Computed values

When In substituting for one Si atom in the top layer of Si/Ti-terminated TiSi(210) (axis convention b < c < a) is calculated with RPBE on rescaled rev-vdW-DF2 geometries (remark: the same calculation in rev-vdW-DF2 missed its lab check on pure metals), the substitution energy of In for Si (In referenced to gas-phase InH3 minus 3/2 H2, Si to solid Si) is -0.64 eV and the E_seg (vs. equivalent site 5.0 Å deep, negative when this site is preferred) is -1.32 eV. When Ti on W's site in amorphous W64B20N16 (mean over sites) is calculated with PBEsol on r2SCAN geometries (remark: not checked against measurements; a learned potential made the glass), the E_sub with μ_Ti and μ_W set to the bulk elements is -1.13 eV.